Computed values

LiAgSr2Br6 in R3 was studied in r²SCAN+rVV10, where its electron effective mass in the ab plane equals 0.39 m_0 and its electron effective mass along [001] equals 0.38 m_0.
Within r²SCAN+U+rVV10, Mn3VBr8 in R-3m is found to have an electron effective mass in the ab plane of 1.7 m_0.
Cu2CdTe3O8Cl2 in P2/c was studied in r²SCAN+rVV10, where its m_e* at 6° from [101] equals 8.9 m_0, its m_e* at 2° from [10−1] equals 15 m_0 and its conduction-band effective mass along b equals 45 m_0.
Within r²SCAN+rVV10, C2H6CsNO4S2 in P21/c is found to have an electron effective mass in a direction tilted 2 degrees from the a axis of 0.55 m_0, a conduction-band effective mass along b of 0.56 m_0 and an effective electron mass at 2° to the ab-plane normal of 0.60 m_0.
Within r²SCAN+U+rVV10, Rb2V3Cl8 in C2/m is found to have a conduction-band effective mass along b of 1.7 m_0, an effective electron mass at 2° to the ab-plane normal of 14 m_0 and an electron effective mass in a direction tilted 2 degrees from the a axis of 21 m_0.
Within r²SCAN+rVV10, FeC6N6H4 in P21/c is found to have a [10−1]-direction electron mass of 4.8 m_0, a conduction-band effective mass along b of 7.7 m_0 and a m_e* at 9° from [101] of 9.4 m_0.
Within r²SCAN+rVV10, K2PmDyS4 in P2/m is found to have a conduction-band effective mass along b of 0.51 m_0, an electron effective mass in a direction tilted 2 degrees from the a axis of 0.54 m_0 and an effective electron mass at 2° to the ab-plane normal of 0.77 m_0.
CsRb3Au2P2 in Pm was studied in r²SCAN+rVV10, where its conduction-band effective mass along b equals 0.22 m_0, its electron effective mass in a direction tilted 12 degrees from the a axis equals 0.52 m_0 and its effective electron mass at 12° to the ab-plane normal equals 0.63 m_0.
Within r2SCAN meta-GGA, CsIO3 in R3m is found to have an electron effective mass in the ab plane of 0.72 m_0 and an electron effective mass along [001] of 0.66 m_0.
Within r²SCAN+rVV10, HgInZrI6 in P312 is found to have an electron effective mass in the ab plane of 3.1 m_0 and an electron effective mass along [001] of 34 m_0.
IrF4 in P21/c was studied in r²SCAN+rVV10, where its electron effective mass along [001] equals 12 m_0 and its conduction-band effective mass along b equals 14 m_0.
Tl2Cu3FeTe4 in C222 was studied in r²SCAN+rVV10, where its conduction-band effective mass along b equals 0.43 m_0, its electron effective mass along [001] equals 0.54 m_0 and its electron mass parallel to the a-axis equals 0.92 m_0.
Ra2BiAmO6 in C2/m was studied in r2SCAN meta-GGA, where its conduction-band effective mass along b equals 1.3 m_0, its effective electron mass at 15° to the ab-plane normal equals 2.8 m_0 and its electron effective mass in a direction tilted 15 degrees from the a axis equals 41 m_0.
Rb2CuAlP2 in Ibam was studied in r²SCAN+rVV10, where its electron effective mass along [001] equals 0.23 m_0, its electron mass parallel to the a-axis equals 0.28 m_0 and its conduction-band effective mass along b equals 1.6 m_0.
Within r²SCAN+rVV10, CdGa2Po4 in I-4 is found to have an electron effective mass in the ab plane of 0.044 m_0 and an electron effective mass along [001] of 0.11 m_0.
Within r2SCAN meta-GGA, RbK2AgF4 in Cmcm is found to have a conduction-band effective mass along b of 0.63 m_0, an electron mass parallel to the a-axis of 0.64 m_0 and an electron effective mass along [001] of 0.74 m_0.
C2H18F6N8O2Si in P-1 was studied in r²SCAN+rVV10, where its m_e* at 5° from [01−1] equals 0.69 m_0, its m_e* at 8° from [011] equals 0.79 m_0 and its electron effective mass in a direction tilted 4 degrees from the a axis equals 1.1 m_0.
Within r²SCAN+rVV10, C13H10N4S in C2/c is found to have a conduction-band effective mass along b of 2.5 m_0, a m_e* at 24° from [101] of 2.7 m_0 and a m_e* at 16° from [10−1] of 8.6 m_0.
Within r²SCAN+U, BaAcCrO4 in I4mm is found to have an electron effective mass in the ab plane of 0.48 m_0 and an electron effective mass along [001] of 0.82 m_0.
CuScSnSe3 in Pnma was studied in r2SCAN meta-GGA, where its conduction-band effective mass along b equals 0.74 m_0, its electron mass parallel to the a-axis equals 1.1 m_0 and its electron effective mass along [001] equals 1.3 m_0.
Within r²SCAN+rVV10, K3AlBi2 in Ibam is found to have an electron mass parallel to the a-axis of 0.11 m_0, an electron effective mass along [001] of 0.12 m_0 and a conduction-band effective mass along b of 0.15 m_0.
RbNa2TlBr6 in R3 was studied in r²SCAN+rVV10, where its electron effective mass in the ab plane equals 1.0 m_0 and its electron effective mass along [001] equals 1.8 m_0.
RaSn2O2(OH)2 in P21/m was studied in r²SCAN+rVV10, where its effective mass of electrons at an angle of 3° to the normal of the (100) plane equals 0.59 m_0, its electron mass 3° off the c-axis equals 1.0 m_0 and its conduction-band effective mass along b equals 1.1 m_0.
Ba3MnThS6 in R-3c was studied in r²SCAN+rVV10, where its electron effective mass in the ab plane equals 6.1 m_0 and its electron effective mass along [001] equals 3.2 m_0.